[RPA@r2SCAN] TaNbMo2 (P4/mmm): formation energy per atom = -0.15 eV/atom
[mBEEF] MnRuCoAl (F-43m): formation energy per atom = -0.43 eV/atom
[GGA-PBEsol] Al5AsSb4 (Cm): formation energy per atom = -0.17 eV/atom
[r²SCAN] ordered PbSe₀.₂Te₀.₈ (C2/m, No. 12): formation energy per atom = -0.54 eV/atom
[SevenNet-l3i5 (machine-learned potential)] RbAlTe₂ (C2/c, No. 15): formation energy per atom = -0.85 eV/atom
[r2SCAN+D3(BJ)] ordered MgTe₀.₂Se₀.₈ (Immm, No. 71): formation energy per atom = -1.37 eV/atom
[r²SCAN] In₂GaSb₃ (P3m1, No. 156): formation energy per atom = -0.22 eV/atom
[PET-OMat-S (machine-learned potential)] HfNbCu (P4/nmm): formation energy per atom = -0.11 eV/atom
[r²SCAN] CsLi2Sb (Amm2): formation energy per atom = -0.69 eV/atom
[MS-PBEl] RaNaSF (P4/nmm, No. 129): formation energy per atom = -2.31 eV/atom
[SOGGA] MgV₄AlC₂ (P6̄m2, No. 187): formation energy per atom = -0.43 eV/atom
[r²SCAN] Mg₃Rh₂Ni (Cmmm, No. 65): formation energy per atom = -0.37 eV/atom
[HSE] ZnAl₂SnBi₄ (I4̄2m, No. 121): formation energy per atom = 0.00 eV/atom
[TM] SrBaCu₂As₂ (P3̄m1, No. 164) (remark: doubtful: it includes the strain energy of another functional's geometry): formation energy per atom = -0.78 eV/atom
[r²SCAN] SrSnSeO₆ (P312, No. 149): formation energy per atom = -1.69 eV/atom
[DFT-LDA] Na₂MgHgF₆ (R3, No. 146) (remark: doubtful: it includes the strain energy of another functional's geometry): formation energy per atom = -2.77 eV/atom